With r2SCAN, we obtain for the neutral V(Ge) defect in monoclinic ordered MgGe0.5Si0.5O3 [P2_1/c, monoclinic] (40-atom supercell) a net spin magnetisation per cell of 4 μB and a largest local spin magnetic moment μ_spin of 0.532 μB.